First-principles data

Q: What does r2SCAN meta-GGA give for GaFe14Mo (No. 65)?
A: The shortest Fe–Fe bond length is 2.45 Å, the minimum iron–gallium bond distance d_min is 2.50 Å and the minimum molybdenum–iron bond distance d_min is 2.50 Å.